Compound  Space group  Case  Method  Remark  ΔEf [eV/atom]
Mn3Pt2PdNi2 intermetallic  Pmmm  -  DFT-r2SCAN  doubtful: it includes the strain energy of another functional's geometry  -0.42
sodium gallium phosphide (NaGaP)  C2/m  -  PET-OMat-S (machine-learned potential)  -  -0.40
MgScAu4Zn2 intermetallic  R-3m  R-3m order with 50% unlike pairs  DFT-r2SCAN  -  -0.52
NiAs-type TiTe  P63/mmc  -  PET-OMat-S (machine-learned potential)  -  -0.60